DFT results

According to DFT-PBE, Cd2TeSe (P-4m2) (-4.5% biaxial strain in the (001) plane) has a min. optical phonon freq. at Γ (imag. as negative) of 33.92 cm-1.
At the MACE-MPA-0 (machine-learned potential) level, the scandium bismuth oxide ScBi3O6 (No. 164) shows a min. optical phonon freq. at Γ (imag. as negative) of -133.2 cm-1.
According to DFT (r2SCAN), the thorium osmium silicide ThOs2Si2 (No. 139) (+1.5% uniaxial strain parallel to [001]) has a min. optical phonon freq. at Γ (imag. as negative) of 94.81 cm-1.
At the DFT (r2SCAN) level, ordered Ta0.5Nb0.5C (No. 187) (lattice parameters set to TaNbN2 values) shows a min. optical phonon freq. at Γ (imag. as negative) of 139.6 cm-1.